First-principles data

Calculations on Ba<sub>8</sub>RhPt<sub>2</sub>In (space group #10) with r2SCAN meta-GGA yield an absorption of a small sphere in water (400 to 700 nm) of 34 μm²/μm³ and an absorption of a small sphere in water (700 to 1350 nm) of 7.7 μm²/μm³. Calculations on Na3GdI6 (space group C2) with r²SCAN+rVV10 yield a site moments (Gd) of 7.01 μB. With r²SCAN+rVV10, we obtain for C<sub>16</sub>H<sub>17</sub>ClN<sub>2</sub>O<sub>4</sub> (space group #2) an energy of formation of -0.24 eV per atom. Calculations on MgRuCuGa (space group #47) with r2SCAN meta-GGA yield an absorption of a small sphere in water (400 to 700 nm) of 18 μm²/μm³ and an absorption of a small sphere in water (700 to 1350 nm) of 6.7 μm²/μm³. With r²SCAN+U+rVV10, we obtain for FrVI<sub>3</sub> (space group #194) a sizes of spin moments (with spin-orbit coupling, V) of 2.66 μB. Calculations on BiGaAlSe<sub>4</sub> (space group #126) with r²SCAN+rVV10 yield a hole mass (in the ab plane) of 1.3 m_e and a hole mass (along c) of 5.0 m_e. With r2SCAN meta-GGA, we obtain for ScPt<sub>6</sub>Zn<sub>5</sub> (space group #65) a mean Bader charge (Sc) of 1.69 e, a mean Bader charge (Pt) of -0.79 e and a mean Bader charge (Zn) of 0.62 e. With r2SCAN meta-GGA, we obtain for YMg<sub>5</sub>Sn<sub>6</sub> (space group #12) a plasma frequency of 5.32 eV, a rms Fermi velocity of 8.45 ×10⁵ m/s, a resistivity times mean free path of 15.7 ×10⁻¹⁶ Ω m², a lowest plasma frequency of 3.14 eV, a highest plasma frequency of 6.14 eV and a resistivity times mean free path along best axis of 12.1 ×10⁻¹⁶ Ω m².